Simulation summary

Crystal	Symmetry	Theory	Remark	Result
RbSm(CO3)2	C2/c	r2SCAN meta-GGA	4f levels left out	gap slope with pressure 53.0 meV/GPa; theoretical gap slope with log volume -2.89 eV; theoretical least direct gap slope with log volume -2.89 eV; hydrostatic bulk modulus 54.5 GPa
Sc2CoPdC	P4/mmm	r2SCAN meta-GGA	-	colour CIELAB (L*) 73; colour CIELAB (a*) -2; colour CIELAB (b*) 2; colour CIELAB (C*) 3
HfRh2Si2	I4/mmm	r2SCAN meta-GGA	-	plasma frequency 5.31 eV; rms Fermi velocity 6.95 ×10⁵ m/s; resistivity times mean free path 12.7 ×10⁻¹⁶ Ω m²; lowest plasma frequency 4.43 eV; highest plasma frequency 6.72 eV; resistivity times mean free path along best axis 8.37 ×10⁻¹⁶ Ω m²
Rh2MoIn	P4/mmm	r2SCAN meta-GGA	-	field gradient Vzz (Rh) 2.96 ×10²¹ V/m²; field gradient's asymmetry (Rh) 0.00; field gradient Vzz (Mo) 2.70 ×10²¹ V/m²; field gradient's asymmetry (Mo) 0.00; quadrupole coupling size (Mo) 1.44 MHz; highest NQR line (Mo) 0.431 MHz
C5H5ClN2	P2_1/c	r2SCAN with spin–orbit coupling	-	r2SCAN gap with the coupling 3.10 eV
NiPdNpO6	P-31c	r2SCAN+U	-	sizes of spin moments (with spin-orbit coupling, Ni) 1.69 μB; sizes of spin moments (with spin-orbit coupling, Np) 0.99 μB; net spin moment (with spin-orbit coupling) 2.93 μB per formula unit
Ba2Ni4Ga3Sn	P-4m2	r2SCAN meta-GGA	-	states at the Fermi level 0.61 per eV per atom
La8SiBi3Te4	R-3m	r2SCAN+rVV10	-	electrons per atom (filled shells, La 5d) 2.0; electrons per atom (filled shells, La 4f) 0.2; band centre from the Fermi level (filled shells, La 4f) -1.91 eV; electrons per atom (filled shells, Si 3p) 3.1; band centre from the Fermi level (filled shells, Si 3p) -1.46 eV; electrons per atom (filled shells, Bi 6s) 1.5
Sc2RuAl	Fm-3m	r2SCAN meta-GGA	-	energy of formation -0.6 eV/atom
CaFe3Ge2	P6_3/mmc	r2SCAN meta-GGA	-	quadrupole coupling size (Ge) 11.6 MHz; highest NQR line (Ge) 1.93 MHz
La8Ge5Si	I-4	r2SCAN meta-GGA	-	field gradient Vzz (Si) 1.74 ×10²¹ V/m²; field gradient's asymmetry (Si) 0.00
NiFeCr4S8	F-43m	r2SCAN meta-GGA	-	log moment slope with log volume 0.57; hydrostatic bulk modulus 92.3 GPa
YSc(AsO4)2	I-4m2	r2SCAN shifted to the HSE06 gap	-	onset of direct absorption at 1 per μm 6.33 eV; theoretical onset above band gap 0.39 eV; onset of direct absorption at 10 per μm 6.69 eV; direct absorption at 589 nm 0.00 per μm; efficiency of an ideal solar cell 0.5 μm thick by direct absorption 0.0 %
Hf2TiPd	P4/mmm	r2SCAN meta-GGA	-	mean Bader charge (Hf) 0.63 e; mean Bader charge (Ti) 0.43 e; mean Bader charge (Pd) -1.68 e
TaRu2Te6	C2/m	r2SCAN+rVV10	-	states at the Fermi level per eV per atom of its element (Ru 4d) 0.88; states at the Fermi level per eV per atom of its element (Ta 5d) 0.76; states at the Fermi level per eV per atom of its element (Te 5s) 0.009; states at the Fermi level per eV per atom of its element (Te 5p) 0.43
CaAu7Ga2Sn2	Cmmm	r2SCAN meta-GGA	-	electrons per atom (filled shells, Sn 5s) 1.7; band centre from the Fermi level (filled shells, Sn 5s) -6.94 eV; electrons per atom (filled shells, Sn 5p) 2.6; band centre from the Fermi level (filled shells, Sn 5p) -3.66 eV
YNiAl	P-62m	r2SCAN meta-GGA	-	volume 18 Å³/atom
Ca2Pt4ZnSn3	P-4m2	r2SCAN meta-GGA	-	interband ε2 (0.5 eV) 91; interband ε2 (0.75 eV) 46; interband ε2 (1 eV) 31; interband ε2 (1.25 eV) 22; interband ε2 (1.5 eV) 20; interband ε2 (2 eV) 9.2
Ba2InO4	I4/mmm	HSE06 hybrid DFT	-	theoretical gap of one spin 5.14 eV
La6Ge2VS14	P3	r2SCAN meta-GGA	-	nearest neighbours (Ge–S) 2.18 Å; nearest neighbours (V–S) 2.57 Å; nearest neighbours (La–S) 2.85 Å
CaHfSi2O7	C2	r2SCAN meta-GGA	-	mean Bader basin volume (Ca) 12.1 Å³; mean Bader basin volume (Hf) 10.2 Å³; mean Bader basin volume (Si) 2.8 Å³; mean Bader basin volume (O) 15.4 Å³
Tb2HfS5	Pnma	r2SCAN meta-GGA	-	elastic constant (C11) 135 GPa; elastic constant (C12) 71.0 GPa; elastic constant (C13) 55.2 GPa; elastic constant (C22) 178 GPa; elastic constant (C23) 62.8 GPa; elastic constant (C33) 154 GPa
MoRhPd2	R3m	r2SCAN meta-GGA	-	states at the Fermi level per eV per atom of its element (Mo 4d) 0.96; states at the Fermi level per eV per atom of its element (Rh 4d) 0.86; states at the Fermi level per eV per atom of its element (Pd 4d) 0.67
NaCuGaF6	P-31c	HSE06 hybrid DFT	-	theoretical least direct gap 4.49 eV